Computed values

* Pb2Si3 (#166): PET-OMAD-S (machine-learned potential) (remark: metallic, and in good metals electrons carry most of the heat; the lattice part leaves out scattering by electrons, so may be too high) lowest zone-centre optic mode frequency (negative when imaginary) 22.86 cm⁻¹, mean phonon thermal conductivity κph at a temperature of 300 K 10.59 W/(m·K), lattice thermal conductivity κ⊥ (normal to c) at room temperature 12.75 W/(m·K), c-axis lattice thermal conductivity at room temperature 6.252 W/(m·K), κl,avg (300 K, no isotope scattering) 10.71 W/(m·K)
* Rh2LaSi2N (#139): SevenNet-l3i5 (machine-learned potential) lowest zone-centre optic mode frequency (negative when imaginary) -140.2 cm⁻¹